First-principles data

At the r2SCAN+rVV10 level, zirconium diselenide (P21/c) (remark: doubtful: it includes the strain energy of another functional's geometry) shows an energy of formation of -1.48 eV/atom.